Computed values

Crystal; Symmetry; experiment; Functional; Result
Cd4 Mg2 S1 Se5; P1; -; DFT (r2SCAN); "calculated density 4.681 g/cm^3; nearest-neighbor distance averaged over all atoms 2.550 Å; lattice parameter a 6.949 Å; cell length b 7.378 Å; lattice constant c 7.388 Å; average distance between Cd and its 4 nearest neighbours 2.640 Å"
TiNb2Cu12; I4/m; -; DFT (r2SCAN); "calculated density 8.706 g/cm^3; nearest-neighbor distance averaged over all atoms 2.490 Å; lattice parameter a 5.688 Å; lattice constant c 11.75 Å; average distance between Nb and its 12 nearest neighbours 2.643 Å; average distance between Ti and its 12 nearest neighbours 2.619 Å"
Ba3 O8 Pb5; I4mm; -; HSE06+D3; "calculated density 8.183 g/cm^3; nearest-neighbor distance averaged over all atoms 2.331 Å; lattice parameter a 8.484 Å; lattice constant c 8.886 Å; average distance between Pb and its 4 nearest neighbours 2.330 Å; average distance between Ba and its 4 nearest neighbours 2.569 Å"
Hf3Zr3FeSn2; P-62m; -; DFT (r2SCAN); "calculated density 9.695 g/cm^3; nearest-neighbor distance averaged over all atoms 2.816 Å; lattice parameter a 8.024 Å; lattice constant c 3.386 Å; average distance between Zr and its 2 nearest neighbours 2.577 Å; average distance between Hf and its 2 nearest neighbours 3.006 Å"
Al5 As6 In1; Pm; -; DFT (r2SCAN); "calculated density 4.082 g/cm^3; nearest-neighbor distance averaged over all atoms 2.464 Å; lattice parameter a 7.035 Å; cell length b 4.063 Å; lattice constant c 9.950 Å; angle β between the conventional lattice vectors a and c 90.01 degrees"
Al1 As3 Ga2 In1 Sb1; Cm; -; DFT (r2SCAN); "calculated density 5.074 g/cm^3; nearest-neighbor distance averaged over all atoms 2.522 Å; average distance between Al and its 4 nearest neighbours 2.523 Å; average distance between In and its 4 nearest neighbours 2.653 Å"
Al4 Cu3 Ni1; P4/mmm; -; DFT (r2SCAN); "calculated density 5.904 g/cm^3; nearest-neighbor distance averaged over all atoms 2.517 Å; lattice parameter a 5.842 Å; lattice constant c 2.945 Å; average distance between Cu and its 8 nearest neighbours 2.550 Å"
Nb5 Sc1 Ta3; Imm2; -; DFT (r2SCAN); "calculated density 10.46 g/cm^3; nearest-neighbor distance averaged over all atoms 2.801 Å; lattice parameter a 3.326 Å; cell length b 10.01 Å; lattice constant c 10.04 Å; average distance between Nb and its 8 nearest neighbours 2.876 Å"
Lu1 O8 Sb2 Y1; C2; -; hybrid DFT (HSE06); "calculated density 7.227 g/cm^3; nearest-neighbor distance averaged over all atoms 1.985 Å; lattice parameter a 6.904 Å; cell length b 10.88 Å; lattice constant c 5.009 Å; angle β between the conventional lattice vectors a and c 129.1 degrees"
rhombohedral bismuth iodide; R-3; density 5.778 g/cm³ (hexagonal, 288 K), a = 7.512, c = 20.7 Å (polycrystal); r²SCAN+D3(BJ); "calculated density 5.618 g/cm^3; nearest-neighbor distance averaged over all atoms 3.083 Å; lattice parameter a 7.583 Å; lattice constant c 21.00 Å; average distance between I and its 2 nearest neighbours 3.092 Å"
Ti5MoSi4; P4/m; -; DFT (r2SCAN); "calculated density 4.981 g/cm^3; nearest-neighbor distance averaged over all atoms 2.484 Å; lattice parameter a 6.592 Å; lattice constant c 3.434 Å; average distance between Ti and its 4 nearest neighbours 2.581 Å"
Ba2 O9 Pb1 Zr3; C2; -; hybrid DFT (HSE06); "calculated density 6.769 g/cm^3; nearest-neighbor distance averaged over all atoms 2.189 Å; lattice parameter a 10.24 Å; cell length b 5.951 Å; lattice constant c 7.242 Å; angle β between the conventional lattice vectors a and c 90.06 degrees"